First-principles data

At the rev-vdW-DF2 level, the dissociation of adsorbed HCHO into adsorbed CH₂ and O on Ru(0001) with 1.9 preadsorbed Cp ligands per nm² (supercell area of 1.59 nm²) (remark: this method missed its lab check on clean surfaces' barriers; the clean surface's cell may differ in width) shows an energy of the transition state less that on the clean surface, both relative to the gas of 0.06 eV.
According to RPBE//rev-vdW-DF2, the reaction Rh(C2H4)2(acac)* → Rh(C2H4)(acac)* + C2H4* on Rh(111) precovered with 10.2 O per nm² (1.57 nm² cell, acac: acetylacetonate) (remark: it binds differently on the clean surface; the clean surface's value is doubtful) has an energy of the transition state less that on the clean surface, both relative to the gas of 0.16 eV.
At the RPBE//rev-vdW-DF2 level, the dissociation of adsorbed IrH(CO)₄ into adsorbed Ir(CO)₄ and H on NH-precovered Ir(111) (5.8 NH per nm²) (supercell area of 1.03 nm²) (remark: the layer rearranges into a higher form than its reference, and a lower one may exist; the clean surface's value is doubtful) shows an energy of the transition state less that on the clean surface, both relative to the gas of 1.02 eV.
At the RPBE//rev-vdW-DF2 level, the dissociation of adsorbed H₂O₂ into adsorbed OOH and H on C₆H₆-precovered Mo(110) (1.7 C₆H₆ per nm²) (supercell area of 1.75 nm²) (remark: only an estimate, as no saddle converged; a reactant or product has no intact minimum; the clean surface's cell may differ in width; the clean surface's value is doubtful) shows an energy of the transition state less that on the clean surface, both relative to the gas of 0.42 eV.